DFT results

With DFT-r2SCAN, we obtain for a neutral Pd vacancy in Rh2PdSi2 (P4/mbm) (30-atom cell, from the pure elements) (remark: doubtful: it includes the strain energy of another functional's geometry) a formation energy of 1.09 eV.
With DFT-PBEsol, we obtain for a germanium dopant on an antimony site (Ge_Sb) in InO3Sb (R3m, No. 160) (sublattice concentration 1/7) a net spin moment of the cell of 1 μB and a largest spin moment on one atom of 0.150 μB.
With DFT-PBEsol, we obtain for the (100) face of Ni2Pt (C2/m, No. 12) (3.9 Å thick film) a density of states within about 0.2 eV of the Fermi level of 1.679 states/eV per atom, a spin polarisation near the Fermi level of -79.30 % and a largest spin moment on one atom of 0.945 μB.
Calculations on an ultrathin sheet of sodium hexachlorozirconate(IV) (R-3, No. 148) (4-layer stack) with r²SCAN+D3(BJ) yield a mean distance to the nearest neighbour of 2.545 Å, a height between the outermost atoms of 19.97 Å and a mean spacing of the layers of 5.709 Å.